DFT results

Crystal; Space group; Case; Theory; Remark; Result
GaP; -; O on the P site, q = -1, point group Cs; r2SCAN; -; "average O–Ga bond length (2 bonds of the defect O, 64-site supercell, single k-point) 1.921 Å; total spin moment m_spin 0 μB"
ordered Mg0.5Zn0.5Se; P-4m2; O on the Se site, alloy with an ordered atomic arrangement; r2SCAN+rVV10; -; net atomic charge of O from Bader analysis, defect charge state 0 -1.52 e
gas-phase abstraction Ru(chd)(CO)3 + O → Ru(cyclo[CH2CHCHCHCHCH])(CO)3 + OH; -; chd: 1,3-cyclohexadiene; transition-state theory with Eckart tunneling on ωB97M-V//ωB97X-D3(BJ); "not checked against measurements; in ωB97M-V at 300 °C it's limited by collisions, so only an upper bound; a far lower saddle may exist; overstated, as the saddle lies below the reactants; the pair may be trapped as a complex; a second search found a slower path, over a saddle"; "base-10 logarithm of the high-pressure-limit probability of reaction per collision at 100 °C 0.0; base-10 logarithm of the high-pressure-limit probability of reaction per collision at 200 °C 0.0; base-10 logarithm of the high-pressure-limit probability of reaction per collision at 300 °C 0.0; base-10 logarithm of the high-pressure-limit probability of reaction per collision at 400 °C 0.0"
GaN; -; Li on the Ga site complexed with Mn on the Ga site, charge +1, spin 1/2, about Cs symmetry, nucleus: Ga with 4 N at 1.92 to 1.96 Å, 6.12 Å from the atom with the most spin, mean of 2 alike; PBEsol on HSE06 geometries; "the ground state is unsure; may not be the lowest state of this charge; may be spin-contaminated"; "⁶⁹Ga quadrupole coupling constant 13.3 MHz; spin density integrated over the atom's Voronoi cell 0.002 electrons"
a-Ga2O3; -; O atom (bonded to 4 Ga at 1.93 to 2.20 Å), sample 8, generated by quenching, no defect introduced; HSE06 on r2SCAN geometries; "such values missed their lab check; a learned potential made the glass"; ¹⁷O NMR quadrupolar coupling parameter C_Q -2.33 MHz
gas-phase oxidative addition Mo(EtCp)2 + H2O → MoH(EtCp)2(OH); -; -; ωB97X-D3(BJ); -; "S(products) − S(reactants) at 298 K and 1 bar -189.8 J/(mol K); change in zero-point energy on reaction 12.1 kJ mol⁻¹"
initially bare Si(100), with buckled dimers (p(2×2)), then modified (added Br: 1.7 per nm²); -; recoil ejection of Br from the surface, kick along the outward normal to the Br atom, which has 1 Br-Si bond to the surface and is outermost, 1.18 nm² cell at 0 K, one trajectory after a recoil of 4.976 eV; r2SCAN molecular dynamics; -; "max. Br restoring force 2.28 eV/Å; height of the Br atom above its initial position when the force peaks 0.80 Å; exit angle relative to the surface normal as the bromine breaks free 17 °; lateral kinetic energy of the Br atom as it clears the surface 0.07 eV; instantaneous kinetic energy of the substrate atoms as the Br breaks clear 0.29 eV; largest slab-atom displacement at the moment the ejected Br comes clear 0.50 Å"
a-InGaZnO4 (cooling rate 3 K/ps); -; "O atom (bonded to 2 In and 2 Ga; 3.96 Å from the defect) at an O vacancy holding two H (charge +2; as one H on metal and a hydroxyl; the missing O was bonded to 2 In and 2 Zn; nearest metals In at 2.1 Å, In at 2.1 Å, Zn at 2.2 Å, Zn at 2.5 Å and Ga at 3.4 Å)"; r2SCAN; "not checked against measurements; a learned potential made the glass; without the cell's charged background, about 0.2 eV higher per unit of positive charge; with the core hole its sign may differ"; "initial-state chemical shift of the O 1s binding energy from its mean in the defect-free film 0.56 eV; O 1s binding energy shift without final-state effects, relative to the same atom in the absence of the defect -0.17 eV"